First-principles data

[PBEsol on HSE06 geometries] HfSiO4 on Si(001), O vacancy (charge 0; 5.7 Å into the amorphous HfSiO4 from the interface; nearest its centre are Si at 1.2 Å, Si at 1.3 Å and O at 2.2 Å) in a stack (remark: atoms' shifts narrowly missed their lab check; one small model of the interface): initial-state O 1s binding-energy shift caused by the defect (one atom 2.6 Å from the defect's centre) = -0.09 eV, initial-state O 1s binding-energy shift caused by the defect (one atom 2.7 Å from the defect's centre) = 0.03 eV, initial-state Hf 4f binding-energy shift caused by the defect (one atom 3.3 Å from the defect's centre) = -0.03 eV, initial-state O 1s binding-energy shift caused by the defect (one atom 3.4 Å from the defect's centre) = -0.05 eV, initial-state Si 2p binding-energy shift caused by the defect (one atom 3.5 Å from the defect's centre) = 0.00 eV, initial-state O 1s binding-energy shift caused by the defect (one atom 3.7 Å from the defect's centre) = 0.09 eV
[PBEsol on HSE06 geometries] a-Al2O3 on a-SiO2, O vacancy (charge +2; 2.6 Å into the amorphous Al2O3 from the interface; nearest its centre are O at 1.9 Å, Al at 2.0 Å and O at 2.3 Å) in a stack (remark: atoms' shifts narrowly missed their lab check; one small model of the interface): initial-state O 1s binding-energy shift caused by the defect (one atom 1.9 Å from the defect's centre) = 1.60 eV, initial-state Al 2p binding-energy shift caused by the defect (one atom 2.0 Å from the defect's centre) = 2.51 eV, initial-state O 1s binding-energy shift caused by the defect (one atom 2.3 Å from the defect's centre) = 2.29 eV, initial-state Al 2p binding-energy shift caused by the defect (one atom 2.4 Å from the defect's centre) = 1.17 eV, initial-state O 1s binding-energy shift caused by the defect (one atom 2.6 Å from the defect's centre) = 1.63 eV, initial-state O 1s binding-energy shift caused by the defect (one atom 2.8 Å from the defect's centre) = 1.18 eV
[PBEsol on HSE06 geometries] a-HfO2 on a-In3GaZn2O8, O vacancy with added 2 H (charge +4; 0.3 Å into the amorphous In3GaZn2O8 from the interface; nearest its centre are O at 1.1 Å, Zn at 1.3 Å and H at 2.4 Å) in a stack (remark: atoms' shifts narrowly missed their lab check; one small model of the interface; includes a wider rearrangement of the stack; the passivant doesn't stay bonded at the defect): initial-state O 1s binding-energy shift caused by the defect (one atom 1.1 Å from the defect's centre) = 1.08 eV, initial-state Zn 2p binding-energy shift caused by the defect (one atom 1.3 Å from the defect's centre) = 1.84 eV, initial-state Zn 2p binding-energy shift caused by the defect (one atom 2.8 Å from the defect's centre) = 0.89 eV, initial-state Hf 4f binding-energy shift caused by the defect (one atom 2.9 Å from the defect's centre) = 0.81 eV, initial-state O 1s binding-energy shift caused by the defect (one atom 3.1 Å from the defect's centre, the lower in value of 2 sorts there) = 0.26 eV, initial-state O 1s binding-energy shift caused by the defect (one atom 3.1 Å from the defect's centre, the higher in value of 2 sorts there) = 2.13 eV
[PBEsol on HSE06 geometries] a-HfO2 on a-InGaZnO4, O vacancy (charge 0; 2.4 Å into the amorphous InGaZnO4 from the interface; nearest its centre are In at 1.8 Å, In at 2.4 Å and O at 2.5 Å) in a stack (remark: atoms' shifts narrowly missed their lab check; one small model of the interface; includes a wider rearrangement of the stack; atoms move off their sites): initial-state O 1s binding-energy shift caused by the defect (one atom 3.5 Å from the defect's centre, the higher in value of 2 sorts there) = 0.16 eV, initial-state Zn 2p binding-energy shift caused by the defect (one atom 3.6 Å from the defect's centre, the lower in value of 2 sorts there) = 0.04 eV, initial-state Zn 2p binding-energy shift caused by the defect (one atom 3.6 Å from the defect's centre, the higher in value of 2 sorts there) = 0.35 eV, initial-state In 3d binding-energy shift caused by the defect (one atom 3.6 Å from the defect's centre) = -0.08 eV, initial-state O 1s binding-energy shift caused by the defect (one atom 3.6 Å from the defect's centre) = 0.65 eV, initial-state Ga 2p binding-energy shift caused by the defect (one atom 3.6 Å from the defect's centre) = -0.19 eV
[PBEsol on HSE06+D3(BJ) geometries] amorphous HfO2 on monolayer MoS2, O vacancy (charge +2; 5.1 Å into the amorphous HfO2 from the interface; nearest its centre are O at 1.9 Å, O at 2.0 Å and Hf at 2.2 Å) in a stack (remark: atoms' shifts narrowly missed their lab check; one small model of the interface; includes a wider rearrangement of the stack): initial-state O 1s binding-energy shift caused by the defect (one atom 3.5 Å from the defect's centre) = 0.39 eV, initial-state O 1s binding-energy shift caused by the defect (one atom 3.6 Å from the defect's centre) = 0.50 eV, initial-state Hf 4f binding-energy shift caused by the defect (one atom 3.7 Å from the defect's centre) = 0.32 eV, initial-state Hf 4f binding-energy shift caused by the defect (one atom 3.8 Å from the defect's centre) = 0.07 eV, initial-state O 1s binding-energy shift caused by the defect (one atom 3.8 Å from the defect's centre) = 0.69 eV